Computed values

Crystal	Symmetry	Theory	Result
SrP<sub>2</sub>TeO<sub>8</sub>	P2<sub>1</sub>/c	r2SCAN meta-GGA	Bader partial charge averaged over Sr sites 1.72 e; Bader partial charge averaged over P sites 3.87 e; Bader partial charge averaged over Te sites 2.61 e; Bader partial charge averaged over O sites -1.51 e
VCrPt<sub>2</sub>	Cmmm	r2SCAN meta-GGA	Bader partial charge averaged over V sites 1.13 e; Bader partial charge averaged over Cr sites 0.93 e; Bader partial charge averaged over Pt sites -1.03 e
Pb<sub>2</sub>CdOsO<sub>6</sub>	P2<sub>1</sub>/c	r2SCAN meta-GGA	Bader partial charge averaged over Pb sites 1.47 e; Bader partial charge averaged over Cd sites 1.36 e; Bader partial charge averaged over Os sites 2.47 e; Bader partial charge averaged over O sites -1.13 e
LiUBrF<sub>4</sub>	C2/m	r2SCAN+U	Bader partial charge averaged over Li sites 0.92 e; Bader partial charge averaged over U sites 2.78 e; Bader partial charge averaged over Br sites -0.62 e; Bader partial charge averaged over F sites -0.77 e
Tl<sub>3</sub>CeSb<sub>2</sub>Te<sub>6</sub>	C2/m	r2SCAN+rVV10	Bader partial charge averaged over Tl sites 0.45 e; Bader partial charge averaged over Ce sites 1.67 e; Bader partial charge averaged over Sb sites 0.68 e; Bader partial charge averaged over Te sites -0.73 e
K<sub>2</sub>LiNp<sub>3</sub>S<sub>8</sub>	P1	r2SCAN+rVV10	Bader partial charge averaged over K sites 0.85 e; Bader partial charge averaged over Li sites 0.91 e; Bader partial charge averaged over Np sites 2.04 e; Bader partial charge averaged over S sites -1.09 e
BaCu<sub>6</sub>As<sub>4</sub>	I4/mmm	r2SCAN meta-GGA	Bader partial charge averaged over Ba sites 1.34 e; Bader partial charge averaged over Cu sites 0.24 e; Bader partial charge averaged over As sites -0.70 e
Rb<sub>5</sub>ClF<sub>4</sub>	C2/m	r2SCAN+rVV10	Bader partial charge averaged over Rb sites 0.87 e; Bader partial charge averaged over Cl sites -0.83 e; Bader partial charge averaged over F sites -0.88 e